When interstitial W in MgZn3Se4 (space group P-43m) (an ordered alloy) is calculated with r2SCAN, the dNN(W–Se) at q = +3 is 2.70 Å, the dNN(W–Zn) at q = +2 is 2.59 Å and the dNN(W–Zn) at q = +1 is 2.57 Å.